Simulation summary

We ran LAK on r2SCAN geometries on an O atom (bonded to 1 Ga and 3 Zn; 2.85 Å from the defect) at interstitial H (charge -1; as H on metal; nearest metals Zn at 1.6 Å, In at 2.5 Å, Zn at 2.7 Å, Zn at 3.0 Å and In at 3.1 Å) in low-density non-crystalline InGaZnO4 (mass density 4.75 g/cm³) (remark: such values missed their lab check; a learned potential made the glass; usually not the lowest form at this charge; includes a lasting rearrangement of the glass) and found that its quadrupole coupling C_Q of ¹⁷O is -1.15 MHz.